Computed values

Ba3GeO4 in Pmn21 | r2SCANh | electronic dielectric constant 3.97 | lowest zone-centre optical mode frequency -62 cm^-1 | maximum zone-center phonon frequency with LO-TO splitting 677 cm^-1